DFT results

compound & method & remark & inverse interfacial capacitance density at fixed ionic positions [m²/F] & EOT adder in the frozen-ion approximation [Å] \\
\hline
epitaxial SrHfO$_{3}$/Ge(001), with 4 added O atoms & r2SCAN+rVV10 & an idealized interface; not checked against measurements & 7.4 & 2.6 \\
YF$_{3}$(101)/Fe(110) & r2SCAN+rVV10 & an idealized interface; this method failed its lab check & 0.4 & 0.1 \\
polar orthorhombic ZrO$_{2}$(100)/Ta(100) & r2SCAN+rVV10 & an idealized interface; this method failed its lab check & -2.3 & -0.8 \\
Pmc21 ScAlN2(110) on Fm-3m Cu(110) & r2SCAN+rVV10 & an idealized interface; this method failed its lab check & -0.2 & -0.1 \\